{"compound": "Ba2O(O2)", "space_group": "C2/m", "method": "r2SCAN", "formation energy [eV/atom]": -2.35}
{"compound": "ZnGeN2", "space_group": "Pmc21", "method": "r2SCAN", "density [g/cm³]": 6.09, "cohesive energy [eV/atom]": 4.04}
{"compound": "BaSrY2S5", "space_group": "Pnma", "method": "r2SCAN", "formation energy [eV/atom]": -2.42}
{"compound": "Pb2ZrO5", "space_group": "P21/c", "method": "r2SCAN+rVV10", "volume [Å³/atom]": 14.1}